DFT results

* Ti2Te3 [R-3, no. 148]: r2SCAN lattice parameter a 6.795 Å, unit-cell parameter c 19.01 Å
* FeCo5Ga6 [Immm, no. 71]: PBEsol calculated E_gap 0.00 eV
* Ta2CrFe2Ru [C2/m, no. 12]: mBEEF (remark: doubtful: it includes the strain energy of another functional's geometry) formation energy per atom -0.07 eV per atom
* scheelite-type LuVO4, Ti substitutional on Lu, 1 in 4: r2SCAN lattice parameter a 4.895 Å, unit-cell parameter c 10.89 Å, average of the 8 shortest interatomic distances from the doping site 2.155 Å, per-atom volume change ΔV/V_0 -3.946 %
* TaNbO5 [C2, no. 5], neutral O-site vacancy (site 1 of 6), 28-atom cell, from the pure elements: vdW-DF (remark: doubtful: it includes the strain energy of another functional's geometry) defect formation enthalpy ΔH_f 6.52 eV
* ordered In0.2Al0.8As0.2P0.8 [Imm2, no. 44]: PET-OMat-S (machine-learned potential) Voigt–Reuss–Hill shear modulus 41.59 GPa, isotropic Young's modulus in the Voigt–Reuss–Hill (VRH) scheme 105.0 GPa, maximum phonon frequency at Γ (simulation cell) 427.7 cm⁻¹, Poisson's ratio (Hill) 0.263, empirically estimated Vickers hardness 6.279 GPa, longitudinal wave speed c_L in a polycrystal 6.423 km/s
* Ba2SrIn2As4 [C2/m, no. 12]: r2SCAN calculated E_gap 0.49 eV
* Ba2CaB2S6 [C2/m, no. 12], (100) slab, 14.9 Å film: HSE06 mean nearest-neighbour distance 2.151 Å, film thickness (nucleus to nucleus) 14.81 Å, minimum distance between any two atoms 1.767 Å
* Nb3As2P [Imm2, no. 44], neutral Nb-site vacancy (site 2 of 4), 36-atom cell, from the pure elements: r2SCAN defect formation enthalpy ΔH_f 4.36 eV
* sinoite (Si2N2O), Co substitutional on Si, 1 in 16: MS1 net spin magnetization integrated over the cell 5 μ_B, maximum spin magnetic moment on a single atom 3.023 μ_B
* Sc2InS4 [I41/amd, no. 141], neutral S-site vacancy, 28-atom cell, from the pure elements: PBEsol defect formation enthalpy ΔH_f 2.60 eV
* TbZn3 [Pnma, no. 62], (001) slab, 4.9 Å film: PBEsol γ_surf 1.25 J/m²
* WCrFeAl [F-43m, no. 216]: PBEsol lattice parameter a 5.862 Å
* Mg2Ir2Si [P4/mbm, no. 127]: PBEsol formation energy per atom -0.52 eV per atom
* ordered Mg0.125Zn0.875O [C2, no. 5], neutral Zn-site vacancy (site 4 of 4), 32-atom cell, from the pure elements: r2SCAN+D3(BJ)-ATM defect formation enthalpy ΔH_f 6.33 eV
* Rh5Pt [P4/mmm]: optB86b-vdW (remark: doubtful: it includes the strain energy of another functional's geometry) formation energy per atom -0.01 eV per atom